{"compound": "As₂In₂Mg", "system": "slab model of the (101̄0) surface, thickness t ≈ 10 Å (ordered-cell indices)", "method": "PBEsol", "remark": "doubtful", "D(E) averaged from about 0.2 eV below to about 0.2 eV above E_F [states/eV per atom]": 0.614}
{"compound": "IrMnTaTi", "space_group": "F4̄3m, No. 216", "system": "(110) surface, 6.5 Å slab", "method": "r2SCAN", "remark": "doubtful", "work function φ [eV]": 4.47}
{"compound": "Co₂Pt", "system": "slab model of the (110) surface, slab thickness ca. 7 Å, Miller indices {100} in the underlying cubic lattice, Ni substitution at the outermost Co positions", "method": "r2SCAN", "work function φ [eV]": 4.98}
{"compound": "KLiTe₂Zn", "space_group": "I4̄m2, No. 119", "method": "vdW-DF3-opt2", "remark": "doubtful: it includes the strain energy of another functional's geometry", "formation energy per atom [eV atom⁻¹]": -0.85}
{"compound": "HfPt₂Se₈Ti", "system": "Al substitutional on Pt (site 1 of 2) in a sheet, 1 out of 4", "method": "PBEsol", "lattice parameter a [Å]": 6.142, "unit-cell parameter b [Å]": 7.031, "thickness between the outermost atoms [Å]": 3.305, "average distance from the impurity site to the 6 nearest atoms [Å]": 2.553, "per-atom area change ΔA/A_0 [%]": -0.497}
{"compound": "cubic samarium dihydride", "system": "(110) surface, 9.6 Å slab", "method": "r2SCAN", "total magnetic moment per atom [μB per atom]": 1.99}
{"compound": "Ag₂S₆TeV₃", "space_group": "P6̄2m, No. 189", "method": "PBEsol", "D(E) averaged from about 0.4 eV below to about 0.4 eV above E_F [states/eV per atom]": 0.431}
{"compound": "NiSnY", "space_group": "P6̄2m, No. 189", "method": "r²SCAN+rVV10", "D(E) averaged from about 0.2 eV below to about 0.2 eV above E_F [states/eV per atom]": 0.362}